Crystal & Symmetry & System & Theory & Remark & Result \\
\hline
MoSTe & P3m1, #156 & N replacing S (site 4 of 4), dopant: N, 25% & PBE0 & doubtful & total magnetic moment per cell 0.440 Bohr magnetons; highest spin moment of any atom 0.203 Bohr magnetons \\
LiCu$_{2}$F$_{5}$ & Cmcm, #63 & (001) face, thickness t = 9.7 Å & GGA-PBEsol & - & density of electronic states g(E) within roughly 0.2 eV on either side of the Fermi level 0.260 states/eV per atom; spin polarization near the Fermi level -91.71 %; highest spin moment of any atom 0.714 Bohr magnetons \\